Computed values

| crystal | theory | remark | reaction energy for separately adsorbed reactants and products [eV] |
|---|---|---|---|
| CH$_3$C(C)OH* dissociation into CH$_3$CC* and OH* on Ru(0001) | rev-vdW-DF2 | not checked against measurements | -0.44 |